First-principles data

manganese tellurite (MnTeO$_3$) [P2$_1$/c]; DFT-r2SCAN (remark: not the ground state); density 4.687 g/cm³; mean distance to the nearest neighbour 1.911 Å; lattice constant a 7.423 Å; lattice constant b 6.049 Å; lattice constant c 8.007 Å; β of the conventional cell 114.7 °
As$_4$Cd$_2$GeSn [C2]; DFT-r2SCAN; density 5.534 g/cm³; mean distance to the nearest neighbour 2.523 Å
ZrTa$_3$Pt$_2$Ge$_4$ (zirconium tantalum platinum germanide) [P-1]; DFT-r2SCAN; density 12.97 g/cm³; mean distance to the nearest neighbour 2.533 Å; lattice constant a 5.522 Å; lattice constant b 7.651 Å; lattice constant c 8.713 Å
Mg$_3$Pb$_3$S$_2$Se$_4$ [Cm]; DFT-r2SCAN; density 4.902 g/cm³; mean distance to the nearest neighbour 2.592 Å; lattice constant a 15.89 Å; lattice constant b 4.259 Å; lattice constant c 10.76 Å; β of the conventional cell 91.59 °